Calculated properties

| Crystal | Space group | Case | Theory | Remark | Result |
|---|---|---|---|---|---|
| CuAgCdGeS2Te2 | C2 | on the lattice of CuAgCdSiS2Te2 | r2SCAN | - | calculated lowest direct bandgap 0.271 eV |
| tetragonal AlPd2Nb | #123 | - | MACE-MPA-0 (machine-learned potential) | without LO-TO splitting | highest phonon wavenumber at q = 0 (without LO–TO splitting) 295 cm-1 |
| trigonal Ga7InSe6S2 | #156 | uniaxially strained by +1% along [11-20] | MACE-MPA-0+D3(BJ) (machine-learned potential) | - | atomic volume 25 A^3/atom |
| tetragonal InAgAt4 | #82 | - | r²SCAN+D4 | doubtful: it includes the strain energy of another functional's geometry | formation energy from the elements -0.6 eV atom⁻¹ |
| tetragonal Pd2PtHf | #123 | - | HSE12s | - | atomic volume 16 A^3/atom |
| rhombohedral Sr4N2HI | #166 | - | PBE0+SOC | - | calculated lowest direct bandgap 3.615 eV; G_VRH 28.82 GPa; VRH Young's modulus 70.95 GPa; elastic constant C11 97.89 GPa; elastic constant C12 29.43 GPa; elastic constant C13 19.64 GPa |
| orthorhombic MgCa4Te3S2 | #44 | - | MS-PBEl | - | formation energy from the elements -1.7 eV atom⁻¹ |
| stannite Cu2HgSiTe4 | I-42m | +3% biaxial strain in the (110) plane, other dimensions held | PBEsol | - | lowest zone-center optical phonon frequency (negative if imaginary) 37.67 cm-1 |